Crystal	Case	Method	Remark	Result
[Hf(OH)6]²⁻ + H3PO4 ⇌ [Hf(HPO4)(OH)4(H2O)]²⁻ + H2O in water	ligand, in any protonation state: phosphate	r²SCAN-D4/SMD//B3LYP-D4 with 12 explicit outer waters	not checked against measurements, and ωB97M-V/SMD's mean absolute error on binding constants is 1.8 log units; a structure keeps a stray imaginary mode	log10 of the equilibrium constant at 25 °C 11.3
[SiO2(OH)2]²⁻ + C6H6O2 ⇌ [SiO(C6H4O2)(OH)2]²⁻ + H2O in water	ligand, in any protonation state: catecholate	ωB97M-V/SMD//B3LYP-D4 with no outer waters	not checked against measurements, and ωB97M-V/SMD's mean absolute error on binding constants is 8.1 log units	log10 of the equilibrium constant at 25 °C 7.7; standard Gibbs energy of reaction at 25 °C -43.9 kJ/mol
substitution step from [Ru(HO2)(OH)3(H2O)2] + H2O2 to [Ru(HO2)2(OH)2(H2O)2] + H2O in water	ligand, in any protonation state: peroxide	r²SCAN-D4/SMD//B3LYP-D4 with no outer waters	not checked against measurements, and ωB97M-V/SMD's mean absolute error on binding constants is 8.1 log units	log10 of the equilibrium constant at 25 °C 5.5
reaction [Si(C2O4)(OH)4]²⁻ + C2H2O4 ⇌ [Si(C2O4)2(OH)2]²⁻ + 2 H2O in aqueous solution	ligand, in any protonation state: oxalate	ωB97M-V/SMD//B3LYP-D4 with 12 explicit outer waters plus a DLPNO-CCSD(T) correction found without them	not checked against measurements, and ωB97M-V/SMD's mean absolute error on binding constants is 1.8 log units	log10 of the equilibrium constant at 25 °C 12.7